Calculated properties

| compound | case | theory | remark | result |
|---|---|---|---|---|
| V_Si near the interface of SiO2 on strain-relaxed Si0.75Ge0.25(001) | in the Si0.75Ge0.25, 7.9 Å away from interface 1, site bonded to 1 germanium and 3 silicon atoms | TASK | one site in one model; the defect moves or rebonds away from this site; the same calculation in HSE06 missed its lab check | thermodynamic charge transition level ε(0/-1) referenced to the Si0.75Ge0.25 valence band maximum 0.26 eV; thermodynamic charge transition level ε(-1/-2) referenced to the Si0.75Ge0.25 valence band maximum 0.60 eV |
| N on Si's site near the interface of pseudomorphic Si0.75Ge0.25 on Si(001) | 3.1 Å deep in Si0.75Ge0.25, measured from interface 1 | r²SCAN | one site in one model; the same calculation in HSE06 missed its lab check | thermodynamic charge transition level ε(0/-1) referenced to the Si0.75Ge0.25 valence band maximum 0.38 eV |
| Ge vacancy near the interface of HfO2/SiO2 on Si0.75Ge0.25(001) pseudomorphically strained to Si | distance into Si0.75Ge0.25 from interface 4 of 4.5 Å, interface 4 being the lower (001) face of Si0.75Ge0.25 against SiO2, neighbours 1 Ge + 3 Si | HSE | one site in one model; a nearby site is lower; a lower state of another sort isn't counted; not converged with the cell's size; this method missed its lab check | thermodynamic charge transition level ε(0/-1) referenced to the Si0.75Ge0.25 valence band maximum 0.42 eV; trap depth below the Si0.75Ge0.25 conduction band edge, 0/-1 transition 0.49 eV; (0/-1) charge transition level above the a-HfO2 VBM 3.91 eV; E_C − E_t (0/-1, a-HfO2) 1.65 eV; (0/-1) charge transition level above the a-SiO2 VBM 4.48 eV; E_C − E_t (0/-1, a-SiO2) 3.00 eV |